GaSiP in R3m was studied in r2SCAN meta-GGA, where its electron effective mass equals 0.33 m_e. BaGe₇P₁₂ in R-3 (+2% equibiaxial strain in (0001)) was studied in MACE-MPA-0 (machine-learned potential), where its volume equals 22.3 Å³/atom. Within DFT (PBEsol), Zn2CuGaSe4 in Amm2 is found to have a formation energy of -0.52 eV/atom. Within r2SCAN+D3(BJ), MnO₄ in P2/m (opposite spins on successive (100) layers) is found to have a density of states within about 0.4 eV of the Fermi level of 0.311 states/eV per atom and a largest spin moment on one atom of 2.413 μB.